Computed values

## AgTeS₂ (Pmn2₁, orthorhombic), +2% equibiaxial strain in (010)
LDA results
remark: doubtful: the average over energy may be far from the value at the Fermi level itself, and can even change the other way
electronic DOS in a window of about ±0.2 eV centered on the Fermi energy: 0.206 states/eV per atom

## In₂PbCl₂Br₂ (C2/m, monoclinic), +2.4% equibiaxial strain in (001)
rVV10 results
volume per atom: 33.4 Å^3/atom

## Ta6PtAl (Pm-3), on the lattice of V6PtAl
BLYP results
electronic DOS in a window of about ±0.2 eV centered on the Fermi energy: 1.099 states/eV per atom

## Rh₂VAl (Fm-3m, cubic)
PET-OMat-S (machine-learned potential) results
enthalpy of formation: -0.64 eV atom⁻¹

## InH₃ (R-3c, rhombohedral), external pressure of 10 GPa
WC results
electronic DOS in a window of about ±0.2 eV centered on the Fermi energy: 0.053 states/eV per atom

## ZrTeClI (R3m, rhombohedral)
HSE06+D3(BJ) results
volume per atom: 28.4 Å^3/atom

## La₂TaPt₄Si₃ (P-4m2, tetragonal)
r²SCAN results
electronic DOS in a window of about ±0.2 eV centered on the Fermi energy: 0.570 states/eV per atom
G_VRH: 54.05 GPa
VRH Young's modulus: 145.4 GPa
elastic constant C11: 241.3 GPa
elastic constant C12: 87.54 GPa
elastic constant C13: 135.9 GPa

## ordered MoSe₀.₂₅Te₁.₇₅ (P3m1, trigonal), -2.4% equibiaxial strain in (0001)
rev-vdW-DF2 results
remark: doubtful: two programs disagree under rev-vdW-DF2
effective mass of electrons: 0.50 m0

## Mn₄CuAgGa₂ (Pm, monoclinic), fixed V₄CuAgGa₂ cell
vdW-DF2 results
electronic DOS in a window of about ±0.2 eV centered on the Fermi energy: 1.023 states/eV per atom
electron spin polarization in an energy window around E_F: 55.10 %
largest local magnetic moment (spin contribution): 2.847 Bohr magnetons

## LaLuPBi (R3m, rhombohedral)
PBEsol results
volume per atom: 27.3 Å^3/atom

## Pb₂Cr₃As₂O₂ (I-4m2, tetragonal)
PBEsol results
calculated energy band gap: 0.00 eV

## C₂₀H₁₂Br₂N₄O₄ (Cc, monoclinic)
mTASK results
calculated smallest direct gap: 1.941 eV

## TiNi₃ (Pmmn, orthorhombic), external pressure of 15 GPa
HSE06 results
calculated energy band gap: 0.00 eV

## Hf2Ru2SiGe3 (Amm2)
PBEsol results
volume per atom: 15.8 Å^3/atom

## TaMnAl₂ (P4/mmm, tetragonal), fixed VMnAl₂ cell
HSE06 results
calculated energy band gap: 0.00 eV

## Co₂Pt (P-3m1, trigonal), -1% equibiaxial strain in (0001)
r²SCAN results
magnetic moment per atom: 1.35 μ_B/atom